Computed values

Compound  Space group  Case  Functional  Remark  Result
sapphire (Al₂O₃)  -  iridium interstitial (Irᵢ), charge state -2, total spin 1/2, approximate point group C1  hybrid DFT (HSE06)  a lower, rearranged state exists  net spin on all the Al atoms 0.03 electrons; net spin on all the Ir atoms 0.66 electrons; net spin on all the O atoms 0.30 electrons
wurtzite AlN  P63mc  S on N's site, charge 0, spin 1/2, about Cs symmetry  PBEsol on HSE06 geometries  -  net spin on all the Al atoms 0.61 electrons; net spin on all the N atoms 0.39 electrons; net spin on all the S atoms 0.00 electrons
ordered Hf₀.₅Zr₀.₅O₂  Pc, #7  fluorine–aluminum complex (F_O–Al_Zr), polar o-phase, (001) planes stacked Hf/Zr/Hf/Zr, q = -1, spin state S = 1/2, O site with a first shell of 1 Hf + 2 Zr at d_avg = 2.11 Å, local symmetry ~C1  DD-PBE0 on HSE06 geometries  -  net spin on all the Al atoms 0.00 electrons; net spin on all the F atoms 0.05 electrons; net spin on all the Hf atoms 0.16 electrons; net spin on all the O atoms 0.27 electrons; net spin on all the Zr atoms 0.52 electrons
baddeleyite (O₂Zr)  -  hydrogen–aluminum complex (Hᵢ–Al_Zr), charge state -1, total spin 1/2, approximate point group C1  r2SCAN on HSE06 geometries  this charge is never the stable one  net spin on all the Al atoms 0.00 electrons; net spin on all the H atoms 0.01 electrons; net spin on all the O atoms 0.29 electrons; net spin on all the Zr atoms 0.70 electrons
alpha-quartz GeO₂  -  hydrogen–aluminum complex (Hᵢ–Al_Ge), charge state +1, total spin 1/2, approximate point group C1  PBEsol on HSE06 geometries  HSE06, which gave the structure, may spread the hole too far  net spin on all the Al atoms -0.01 electrons; net spin on all the Ge atoms -0.01 electrons; net spin on all the H atoms 0.00 electrons; net spin on all the O atoms 1.02 electrons